According to DFT-r2SCAN, the (1 0 0) surface of orthorhombic RuB₂ (8.5 Å film) has a work function of 5.1 eV.
At the WC level, a thin (001)-oriented layer of Cr (about 10 Å thick, with Fe for the outermost Cr) (remark: doubtful) shows a work function of 4.5 eV.
According to DFT (LDA), the (101̄0) surface of anti-CdI2-type Ti₂O (7.7 Å film) has a work function of 3.4 eV.
At the DFT (LDA) level, the (111) surface of Ni3Si (space group Pm-3m) (6.1 Å film) shows a work function of 5.0 eV.
At the DFT-PBE level, a thin (0001)-oriented layer of Co (about 10 Å thick, with Pd for the outermost Co) shows a work function of 5.0 eV.
At the r²SCAN+rVV10 level, the (0 0 1) surface of Ti₃CN₂ (space group I4/mmm) (6.4 Å film) shows a work function of 3.0 eV.
According to DFT-PBEsol, the (100) surface of FeCoSi4 (space group C2/m) (12.3 Å film) (remark: doubtful) has a work function of 5.1 eV.
At the DFT-PBE level, a two-dimensional (2D) nanosheet of WNbTe₂Se₂ shows a work function of 4.9 eV.
At the DFT-PBE level, the (1 1 0) surface of NiCo₂Ir (space group Pmmm) (4.2 Å film) (remark: not the ground state) shows a work function of 5.1 eV.
According to rev-vdW-DF2, a neutral Ta vacancy in a sheet of TaS2 (36-atom cell) has a work function of 5.4 eV.
At the DFT-r2SCAN level, the (100) surface of TiTa2W3 (space group P2/m) (8.4 Å film) shows a work function of 3.9 eV.
At the optB88-vdW level, the (0 1 0) surface of NbWO₄ (space group Cmmm) (14.1 Å film) shows a work function of 5.1 eV.
According to DFT-r2SCAN, a thin (001)-oriented layer of Nb (about 10 Å thick) has a work function of 3.6 eV.
According to DFT-PBEsol, the (1 0 1) surface of theta-CuAl₂ (5.6 Å film) has a work function of 4.4 eV.
At the DFT-r2SCAN level, the (010) surface of WCrGe2Si2 (space group Amm2) (9.1 Å film) (remark: doubtful) shows a work function of 4.3 eV.
According to vdW-DF-cx, the (0 0 1) surface of IrRu₂ (space group C2/m) (6.2 Å film) has a work function of 5.0 eV.
According to DFT-r2SCAN, the (1 1 0) surface of Ti₂ZrN₂O (space group I4mm) (10.9 Å film) has a work function of 2.2 eV.
At the DFT-PBEsol level, a thin (001)-oriented layer of NiH (about 11 Å thick, with V for the outermost Ni) shows a work function of 4.3 eV.
At the DFT-PBEsol level, the (112̄0) surface of MoTaC₂ (space group P6̄m2) (4.4 Å film) shows a work function of 4.3 eV.
At the optB88-vdW level, the (101̄0) surface of NbTa₂C₃ (space group P3̄m1) (11.0 Å film) shows a work function of 4.1 eV.
According to DFT-PBE, a thin (100)-oriented layer of AlGa₂Ta (about 8 Å thick, with In for the outermost Al) has a work function of 4.2 eV.
According to DFT-r2SCAN, the (1 0 0) surface of Ni₂YB₂C (space group I4/mmm) (7.0 Å film) has a work function of 4.1 eV.
According to DFT-PBEsol, a two-dimensional (2D) nanosheet of SnSeTe (remark: doubtful) has a work function of 4.9 eV.
At the DFT-PBEsol level, the (1 0 0) surface of AlFe₂B₂ MAB phase (7.2 Å film) shows a work function of 4.9 eV.